hexagonal Ni6LiP4 (P-6m2, hexagonal); DFT (PBE); density of states within about 0.4 eV of the Fermi level 0.527 states/eV per atom
trigonal Zr7VN8 (P-3m1, trigonal); DFT (PBEsol); computed band gap 0.00 eV